First-principles data

crystal; theory; remark; thermochemical threshold energy at 0 K [eV]
CoCl₂⁻ formation by electron attachment to gas-phase CoCl₃ with loss of a neutral chlorine atom; CCSD(T)//ωB97X-D3(BJ); not checked against measurements; -0.66